First-principles data

Formula	Space group	System	Functional	Remark	Result
In-Ga-Zn oxide (amorphous, 1:4:1 metal atomic ratio)	-	In atom (neighbours O at 2.07, 2.17, 2.27, 2.32 and 2.46 Å; H at 1.75 Å; nearest metal Ga at 2.98 Å; 1.75 Å from the defect) at interstitial H (charge -1; as H on metal; nearest metals In at 1.7 Å, Ga at 2.6 Å, In at 2.7 Å, Ga at 2.8 Å and Zn at 2.8 Å)	r²SCAN ΔSCF	not checked against measurements; a learned potential made the glass; usually not the lowest form at this charge; without the cell's charged background, about 0.2 eV higher per unit of positive charge	core-level In 3d binding-energy shift (relative to its element's mean in the defect-free film) -0.44 eV
GaN	-	fluorine–calcium complex (Fᵢ–Ca(Ga)), charge -1, spin 1/2, about C1 symmetry, nucleus: Ga with 4 N at 1.93 to 1.95 Å, 4.5 Å from the atom with the most spin	DD-PBE0 on HSE06 geometries	-	quadrupole coupling eQVzz/h of ⁶⁹Ga -5.64 MHz; net spin on the atom (in its Voronoi cell) 0.009 electrons
Cl diffusing outward at the Si-terminated (112) surface of MoSi₂ (tetragonal)	-	1.2 Cl atoms/nm², from its most stable site up to 2.15 Å deep to that on the surface	BEEF-vdW on rescaled rev-vdW-DF2 geometries	not checked against measurements; a host atom moved far off its site; metastable, as a structure with a displaced host atom lies over 1 eV lower; a lower route may have been missed; the saddle leads to a state with a displaced host atom; not the effective barrier, as the route passes a lower minimum that would trap the atom	energy of the saddle point relative to the starting site (without zero-point energy) 0.10 eV
gaseous Si(NH2)	-	name: amidosilicon	G0W0@ωB97X-D3(BJ)//ωB97X-D3(BJ)	not checked against measurements	binding energy of occupied level 1 (counted from the highest, with levels of like energy grouped) 7.0 eV; binding energy of occupied level 2 (counted from the highest, with levels of like energy grouped) 10.5 eV; binding energy of occupied level 3 (counted from the highest, with levels of like energy grouped) 11.1 eV; binding energy of occupied level 4 (counted from the highest, with levels of like energy grouped) 11.3 eV; binding energy of occupied level 5 (counted from the highest, with levels of like energy grouped) 17.0 eV; binding energy of occupied level 6 (counted from the highest, with levels of like energy grouped) 17.3 eV
TiN	No. 225	random substitution of titanium by molybdenum, 2.9 per 100 lattice sites, or 6% of the Ti sites	r²SCAN on PBEsol geometries	-	rough share of the projected density of states at the Fermi level (on Ti) 82 %; rough share of the projected density of states at the Fermi level (on N) 11 %; rough share of the projected density of states at the Fermi level (on Mo) 6 %
rutile GeO₂	-	substitutional niobium impurity at the germanium site (Nb(Ge))	DD-RSH-CAM	-	distance from the Nb atom to its nearest neighbour, O (charge +1) 1.94 Å; displacement of the Nb atom from the lattice site (charge +1) 0.00 Å; distance from the Nb atom to its nearest neighbour, O (charge 0) 1.99 Å; displacement of the Nb atom from the lattice site (charge 0) 0.00 Å
outdiffusion of phosphorus at the CoSi₂(111) surface with Si termination	-	2.0 P atoms/nm², from its most stable site 2.58 to 5.16 Å deep to that up to 2.58 Å deep	RPBE on rescaled rev-vdW-DF2 geometries	not checked against measurements; the thin clean slab is slightly more stable with its upper planes slid; metastable, as a structure with a displaced host atom lies over 1 eV lower; a whole plane shifted sideways, so it may depend on the slab's size; the saddle leads to a state with a displaced host atom; not the effective barrier, as the route passes a lower minimum that would trap the atom	energy of the saddle point relative to the starting site (without zero-point energy) 0.55 eV
Nb_i in amorphous Ni₅₅W₄₅	-	relaxed from the largest voids, mean over sites	DFT (r2SCAN)	not checked against measurements; a learned potential made the glass; other atoms move most in some hops	solution energy at the easiest hop's saddle (against bulk Nb) 2.74 eV
a-Ga-Zn-O (cation ratio Ga:Zn = 1:1)	-	O atom (of a hydroxyl; neighbours Ga at 1.90 Å (which has 5 O), Zn at 2.02 Å (4 O); H at 0.973 Å; 0.97 Å from the defect) at interstitial H (charge +1; as a hydroxyl; nearest metals Ga at 2.4 Å, Ga at 2.4 Å, Zn at 2.5 Å, Zn at 2.6 Å and Zn at 2.9 Å), 1 eV broadening, energy scale calibrated to ZnO's measured peak	r²SCAN with half a core hole	not checked against measurements; a learned potential made the glass	peak cross-section of the O K-edge absorption (1st of 3 peaks) 0.95 Mb; peak cross-section of the O K-edge absorption (2nd of 3 peaks) 1.05 Mb; peak cross-section of the O K-edge absorption (3rd of 3 peaks) 1.05 Mb
a-In-Ga-O (cation ratio In:Ga = 2:1)	-	O atom (bonded to 2 In and 1 Ga; 3.43 Å from the defect) at interstitial H (charge +1; as a hydroxyl; nearest metals In at 2.5 Å, In at 2.6 Å, Ga at 2.6 Å, In at 3.0 Å and In at 3.3 Å)	HSE06 on r²SCAN geometries	such values missed their lab check; a learned potential made the glass	quadrupole coupling C_Q of ¹⁷O 5.70 MHz
Cu-site In in amorphous Cu₅₀Zr₅₀	-	mean over sites	DFT (r2SCAN)	not checked against measurements; a learned potential made the glass	substitution energy (against bulk In and bulk Cu) 0.16 eV
AbC BaC-stacked HfSSe on HfSe₂, with HfSSe ordered Se-Hf-S from the bottom	-	sites lettered from the bottom, anions in capitals, strained to a common lattice	optB86b-vdW	not checked against measurements	electrostatic potential step (vacuum above minus below) -55.0 mV; interlayer shear mode of rigid layers 12.1 cm-1; interlayer breathing mode of rigid layers 27.8 cm-1